Crystal & Symmetry & System & Theory & Result & measured \\
\hline
scheelite-type sodium lanthanum double tungstate & I$\bar{4}$, #82 & gap: HSE06, wavelength: 589, thickness: 500 & an independent-particle absorption spectrum (r²SCAN, shifted to HSE06's gap) & computed energy of the absorption threshold above the fundamental gap 0.11 eV; polarization-dependent absorption edge shift 0.09 eV; absorption coefficient at 589 nm 0.00 per μm; theoretical maximum solar cell efficiency for a film 500 nm thick 0.0 %; refractive index at a wavelength of 589 nm 2.01; optical birefringence at 589 nm 0.038 & NaLaW2O8 (I41/a): refractive index = 1.95 (single crystal, approximate, 1% Nd-doped laser crystal) \\
Na$_3$Fe$_5$O$_9$ & C2/c, #15 & - & r²SCAN+U & formation enthalpy -1.8 eV per atom & - \\
clinopyroxene calcium magnesium disilicate & - & - & r2SCAN meta-GGA & ρ 3.27 g/cm3; energy relative to competing phases -16 meV atom⁻¹; cohesive energy per atom 6.21 eV per atom & density = 3.277 g/cm³ (diopside, single crystal, 298 K, X-ray density) \\
CdMnS2 & P3m1 & element: Mn & r²SCAN+U (U by linear response) & band-gap energy from the r²SCAN meta-GGA corrected only by its own linear-response Hubbard U 2.29 eV & Mn0.5Cd0.5S (alloy): optical gap = 2.24 eV (powder, direct-gap plot, (αhν)^2, diffuse reflectance Tauc plot) \\
SnP$_2$S$_6$ & R3, #146 & - & G0W0@r²SCAN & smallest direct energy gap from single-shot GW with r²SCAN orbitals and eigenvalues 2.67 eV; minimum direct gap minus fundamental gap from G0W0 on top of r2SCAN 0.24 eV & - \\
MnCoP2 & Pmc21 & - & r2SCAN meta-GGA & formation enthalpy -0.5 eV per atom & - \\
ScCo$_2$B & Fm$\bar{3}$m, #225 & - & DFT (PBE) & mean atomic volume 11 Å³/atom & - \\
NiMn2FeO6 & R3 & - & r2SCAN meta-GGA & ρ 5.41 g/cm3; cohesive energy per atom 4.98 eV per atom & - \\
Li$_3$BeCd$_2$P$_3$ & Cc, #9 & - & r2SCAN meta-GGA & mean atomic volume 17 Å³/atom & - \\
Cs3AuSn4 & Pmmn & - & r²SCAN with spin-orbit coupling & spin splitting at the top of the valence band with the r2SCAN meta-GGA 0.000 meV; α$_R$ (VBM, r2SCAN) 0.00 eV Å; r²SCAN spin-splitting energy ΔE at the CBM 0.000 meV; Rashba coupling strength α$_R$ at the bottom of the conduction band in r2SCAN 0.00 eV Å; valence-band-edge valley splitting calculated with r²SCAN 0.000 meV & - \\
CuAl2-type iron distannide & - & - & DFT (PBE) & formation enthalpy 0.0 eV per atom & - \\
Mn2TeO6 & P42/mnm & - & r2SCAN meta-GGA & computed min. direct gap 0.60 eV & - \\